Simulation summary

Calculations on intermetallic Ta3Ir4Al (P4/mmm, no. 123) with DFT (r2SCAN) yield an enthalpy of formation of -0.8 eV atom⁻¹.

With DFT (r2SCAN), we obtain for CaMo5O8 (calcium molybdenum oxide) (P21/c, no. 14) an atomic volume of 11 Å³ per atom.